We ran rev-vdW-DF2 on ring fragment cyclo[C(C(CH$_{2}$)$_{2}$)CH(O)CHC(CH)CHCH] adsorbed on the Ru(0001) facet (remark: this method missed its lab check) and found that its formation energy E$_{f}$ with respect to gaseous CH$_{4}$, H$_{2}$O and H$_{2}$ is 8.09 eV.

We ran hybrid DFT (HSE06) on the O$_{2}$ interstitial in amorphous Ga$_{2}$O$_{3}$ (cavity-adjacent position occupied in the 0 charge state by spin-triplet O$_{2}$, both O atoms uncoordinated by metal, ε$_{F}$ at the CBM, chemical potential taken from O$_{2}$ gas) (remark: a learned potential made the glass; not checked against measurements, and a related check on crystals missed; without dispersion; one site in one model) and found that its E$_{f}$ (q = 0) is 0.64 eV, its E$_{f}$ (q = -1) is -0.23 eV and its E$_{f}$ (q = -2) is -1.21 eV.

When CH$_{2}$CHCHNC on Ni-terminated δ-Ni$_{2}$Si(100), axes b < a < c is calculated with RPBE//rev-vdW-DF2 (remark: the same calculation in rev-vdW-DF2 missed its lab check), the formation energy E$_{f}$ with respect to gaseous CH$_{4}$, NH$_{3}$ and H$_{2}$ is 6.35 eV.

When AlH$_{3}$F_ads on rhodium (111) is calculated with optB88-vdW//rev-vdW-DF2 (remark: the same calculation in rev-vdW-DF2 missed its lab check), the formation energy, ΔE$_{form}$, using solid Al, HF gas and H$_{2}$ gas as references is -4.51 eV.